Simulation summary

Ni-doped Σ7 (321)[$\bar{1}$11] symmetric tilt grain boundary in bcc Mo, area per solute atom of 0.93 nm²
functional: PBEsol
remark: the same calculation in r2SCAN missed its lab check
minimum segregation energy over all sites, relative to a substitutional site in bulk Mo (negative if bound): -1.29 eV

splitting of Hf(CH$_{3}$)$_{2}$* into Hf(CH$_{3}$)* + CH$_{3}$* on the mixed hafnium/nitrogen-terminated HfN(100) surface
functional: RPBE//rev-vdW-DF2
remark: this method puts whole depositions too far uphill
reaction energy at infinite separation of the adsorbed species: 0.66 eV